Q: What does r2SCAN give for the orthorhombic WCoP(001) surface (Pnma, no. 62) (6.7 Å film)?
A: The mean density of states in a window of roughly ±0.2 eV centred on E_F is 0.602 states/eV per atom.